Formula & Case & Functional & Remark & Average phonon-defect scattering rate at 1 THz due to the mass difference only [ns⁻¹] \\
\hline
monoclinic Ga₂O₃ & P-on-O substitution (PO), threefold-coordinated O site with two tetrahedral Ga neighbors, -1 charge state, P displaced off-site, free-carrier scattering neglected, defect concentration 1×10²⁰ cm⁻³ & HSE06 (partly with r²SCAN force constants) + T-matrix and Boltzmann transport & the same calculation in r2SCAN missed its lab check on dopants that give free carriers; the longest shear waves are probably too slow & 0.0034 \\